We ran r²SCAN on an O atom (bonded to 3 Ga; 1.76 Å from the defect) at interstitial H (charge -1; as a hydroxyl; nearest metals Ga at 2.3 Å, Ga at 2.5 Å, Ga at 2.6 Å, Ga at 2.7 Å and Ga at 2.7 Å) in amorphous InGaO_x (In/Ga = 1/5) (remark: such values missed their lab check; a learned potential made the glass; metals trap two of the electrons, and in HSE06 such forms are almost never as stable as charge +1; includes a lasting rearrangement of the glass) and found that its quadrupole coupling C_Q of ¹⁷O is 3.40 MHz and its field-gradient asymmetry η is 0.32. When an O atom (bonded to 1 Ga and 3 Zn; 2.93 Å from the defect) at an O vacancy holding two H (charge 0; as two H on metals; the missing O was bonded to 1 Ga and 3 Zn; nearest metals Ga at 1.6 Å, Zn at 2.1 Å, Zn at 2.2 Å, Zn at 2.7 Å and Zn at 3.4 Å) in amorphous In-Ga-Zn oxide (In:Ga:Zn = 1:3:6) is calculated with HSE06 on r2SCAN geometries (remark: such values missed their lab check; a learned potential made the glass), the quadrupole coupling C_Q of ¹⁷O is -2.79 MHz.